According to r2SCAN meta-GGA, amorphous Zn71Ga19Sn10 oxide (remark: a learned potential made the glass) has a static k value of 13.784.
According to r2SCAN meta-GGA, amorphous Si95La5 oxynitride with 79% N (remark: a learned potential made the glass) has a static k value of 9.072.